First-principles data

| Compound | Symmetry | System | Theory | Remark | Result |
|---|---|---|---|---|---|
| 2H-molybdenum disulfide | P63/mmc | S monovacancy neighboring a Re dopant on a Mo site (VS–ReMo), 2H polytype, at the measured lattice, charge +1, atom: S with 1 Re at 2.37 Å and 2 Mo at 2.40 to 2.41 Å, 2.4 Å from the defect | r2SCAN | - | net Bader charge on S in the ground state -0.54 e; shift in the QTAIM atomic charge of S from its value in the defect-free crystal 0.08 e |
| non-crystalline HfO2 layer over a non-crystalline In3GaZn2O8 underlayer | - | added O atom (bonded to 1 Zn at 1.96 Å, 1 Hf at 2.08 Å and 1 In at 2.12 Å; 0.7 Å into the amorphous HfO2 from the interface) at interstitial O (charge -2; 0.7 Å into the amorphous HfO2 from the interface) in a stack | HSE06 ΔSCF | atoms' shifts narrowly missed their lab check; one small model of the interface; includes a wider rearrangement of the stack | E_B − ⟨E_B⟩ for O 1s (average taken inside the amorphous HfO2 without the defect) -1.48 eV |
| reaction Ni(EtCp)2* → Ni(cyclo[C(CHCH3)CHCHCHCH])(EtCp)* + H* on Al-terminated Ni2Al3(10-11) | - | - | RPBE//rev-vdW-DF2 | - | E_a from the adsorbed reactant 1.17 eV; energy of the activated complex relative to the reactant in the gas phase 0.49 eV |
| amorphous In-Zn mixed oxide with a molar In-to-Zn ratio of 1:5 | - | Zn atom (neighbours O at 1.98, 1.98 and 2.05 Å; H at 1.74 Å; nearest metal Zn at 2.89 Å; 1.74 Å from the defect) at an O vacancy holding one H (charge -1; as H on metal; the missing O was bonded to 1 In and 3 Zn; nearest metals Zn at 1.9 Å, Zn at 2.0 Å, Zn at 2.1 Å, In at 2.6 Å and Zn at 3.1 Å) | HSE06 on r2SCAN geometries | such values missed their lab check; a learned potential made the glass; metals trap two of the electrons, and in HSE06 such forms are almost never as stable as charge +1; the sign means little, as η is near 1 | ⁶⁷Zn NQCC (C_Q) -11.7 MHz; asymmetry parameter of the nuclear quadrupole interaction 0.93 |